DFT results

[DFT-r2SCAN] Fe2CuGe [P-3m1]: atomic volume = 13 Å^3/atom
[derived from G₀W₀@HSE06] CdNa4O3 [P-1]: band gap increase from HSE06 to G0W0 = 1.28 eV
[r²SCAN+rVV10] CoMnAsF [P2_1/c]: ΔHf = -1.2 eV atom⁻¹
[DFT-HSE06] CuBe4Zn3P5 [Imm2]: bulk modulus calculated with the HSE06 hybrid functional = 88 GPa, shear modulus (HSE06) = 51 GPa, Young's modulus calculated with HSE06 = 128 GPa
[r²SCAN+U] NiCrO3 [R3c]: maximum local magnetic moment = 2.23 μ_B, spontaneous magnetization = 0.99 T, absolute DOS spin polarization at EF = 100 %, ferromagnetic stabilization energy relative to the lowest competing magnetic order = 42.8 meV per magnetic atom
[DFT-r2SCAN] NiGe3 [R-3m]: atomic volume = 18 Å^3/atom
[r²SCAN+rVV10] FeHfNS2 [P321]: calculated lowest direct bandgap = 0.39 eV
[DFT-HSE06] WLaO3 [Pnma]: calculated lowest direct bandgap = 1.79 eV, ρ_calc = 9.39 g/cm^3, decomposition energy (negative if stable) = 361 meV per atom
[r²SCAN+rVV10] (100) BiCuK2 surface [Cmcm]: ionisation energy = 1.9 eV
[r²SCAN+U, by a search for non-collinear orders] TcOsMnLiO6 [C2]: total magnetization from a noncollinear calculation = 5.00 μB per formula unit
[DFT-r2SCAN] Y2CeH6 [Immm]: maximum local magnetic moment = 0.87 μ_B, spontaneous magnetization = 0.00 T, absolute DOS spin polarization at EF = 0.00 %, ferromagnetic stabilization energy relative to the lowest competing magnetic order = -5 meV per magnetic atom
[DFT-r2SCAN] (0001) Pd2Mn surface [P-3m1]: surface energy per unit area = 1.1 J/m²